Computed values

A sheet of Sn2SSe (+2.25% biaxial strain in its plane) was studied in SCAN, where its VBM depth below vacuum equals 4.7 eV.

Within r2SCAN, O4TaTi [I-4m2] (+0.8% biaxial strain in the (001) plane) is found to have an ε⊥ (normal to the (001) plane) of -1.067 %.

C4H6Cl10Sn4 [P-1] was studied in rVV10, where its volume per atom equals 20 A^3/atom.

Within PET-OMat-S (machine-learned potential), CoLa2Ru3Zn4 [P-4m2] (remark: without LO-TO splitting) is found to have a highest phonon wavenumber at q = 0 (without LO–TO splitting) of 266 cm⁻¹.

Within r2SCAN, F6FeNa [R-3] is found to have a formation enthalpy of -2.2 eV per atom.

BiCa2O6Pb [R3] was studied in PBEsol, where its volume per atom equals 15 A^3/atom.

HKNaP [P3m1] (-1.5% uniaxial strain along [11-20]) was studied in r2SCAN+D3(BJ), where its calculated bandgap equals 1.5 eV.

Ag8In3 [C2/m] (+3.6% shear strain between [100] and [010]) was studied in PBEsol, where its electronic DOS in a window of about ±0.4 eV centered on the Fermi energy equals 0.272 states/eV per atom, its elastic strain energy equals 4.001 meV/atom and its shear stress equals 1.877 GPa.

CuHgTa [P4/nmm] (on the lattice of TaAgCu) was studied in TM, where its electronic DOS in a window of about ±0.2 eV centered on the Fermi energy equals 0.517 states/eV per atom.

Mo6Al7 [R-3m] (+2% uniaxial strain along [0001]) was studied in PET-OMAD-S (machine-learned potential), where its volume per atom equals 15 A^3/atom.

Within GW (G0W0@r2SCAN), Ga2TeS [R3m] (-1% uniaxial strain along [1-100]) is found to have a calculated Eg^dir of 1.704 eV.

YNi2Zn [Pmma] was studied in PBEsol, where its electronic DOS in a window of about ±0.2 eV centered on the Fermi energy equals 0.703 states/eV per atom.

STe2Zn3 [C222] (-1.5% biaxial strain in the (001) plane) was studied in HSE06, where its first-shell S bond distance (max.) equals 2.448 Å and its ε⊥ (normal to the (001) plane) equals 1.239 %.

Ag2BaMgO8Ta2 [P-3] was studied in SevenNet-0 (machine-learned potential), where its incompressibility equals 74 GPa.

Cu2AuIn [P4/mmm] was studied in PBEsol, where its formation enthalpy equals -0.1 eV per atom.

Within LAK, CuInO6Si2 [R3] is found to have a calculated bandgap of 0.8 eV.

GdKS2 [R-3m] was studied in r2SCAN, where its formation enthalpy equals -2.2 eV per atom.

Within rev-vdW-DF2, Ga8S3Se4Te [P3m1] (-2.4% biaxial strain in the (0001) plane, other dimensions held) (remark: doubtful: the gap is so narrow that the bands may be crossed or inverted) is found to have a calculated Eg^dir of 0.092 eV.

Within HSE12, O2Sc [C2/m] (+2.4% biaxial strain in the (001) plane, other dimensions held) is found to have a calculated Eg^dir of 5.875 eV, a directional harmonic mean hole mass ⟨1/mh*⟩⁻¹ of 1.929 m_0, an elastic strain energy of 16.26 meV/atom and an average in-plane stress (tensile positive) of 9.799 GPa.

CeIrAl4Ge2 [P4/mmm] was studied in r2SCAN, where its volume per atom equals 19 A^3/atom.

Within LDA, Ba2GeHfO6 [P4/mmm] (+2% uniaxial strain along [100]) is found to have an elastic strain energy of 4.403 meV/atom and a uniaxial stress σ (positive in tension) of 5.485 GPa.

CrOsRu4Ti6 [Immm] was studied in PET-OMat-S (machine-learned potential), where its wavenumber of the lowest-lying optical phonon at the Brillouin zone centre (negative if imaginary) equals 131.9 cm⁻¹.

Within PBEsol, AlNbO4 [P2_12_12] (-0.5% biaxial strain in the (100) plane) is found to have a static dielectric constant of 47. Experiment gives unstrained AlNbO4 (C2/m) a static permittivity of 12 (ceramic, microwave frequency).

MoPtTe4 [C2/m] was studied in r2SCAN+rVV10, where its electronic DOS in a window of about ±0.2 eV centered on the Fermi energy equals 0.448 states/eV per atom.